We ran rev-vdW-DF2 on a SiHCH$_{3}$ surface species on NiSi(010) with Ni and Si in the outermost layer (axis lengths b < a < c) (remark: some starts fell apart, so it may be short-lived) and found that its shortest Si(adsorbate)–Si(surface) bond length is 2.31 Å, its d(Si_ads–Ni_surf), shortest is 2.53 Å, its d(H_ads–Ni_surf), shortest is 1.68 Å, its d(C–H) in the adsorbate is 1.10 Å, its d(C–Si) in the adsorbate is 1.88 Å and its d(Si–H) in the adsorbate is 1.61 Å.